Computed values

r²SCAN+rVV10 gives rutile TiO2 ((110) film strained 50% of the way to the lattice of RhO2, space group Ima2) (remark: not checked against measurements) an E(strained) − E(stress-free) of 20.4 meV per formula unit, a mean in-plane stress σ_∥ (tension positive) of 2.9 GPa, an in-plane strain imposed via the basal lattice parameter (positive = tensile) of -1.22 % and a film in-plane strain set through cell parameter c (positive in tension) of 2.28 %.
r²SCAN on HSE06 geometries gives Cu on Zr's site in monoclinic ZrO2 (P21/c) (charge +1, spin 1, about C1 symmetry, nucleus: Zr with 7 O at 2.04 to 2.36 Å, 2.36 Å from the atom with the most spin) (remark: hardly checked against measurements for such a metal; a lower, rearranged state exists; the isotropic part lacks core polarization; in a test radical the isotropic part was over 25% off the all-electron value) a ⁹¹Zr dipolar hyperfine term T (A∥ = a_iso + 2T) of -0.31 MHz.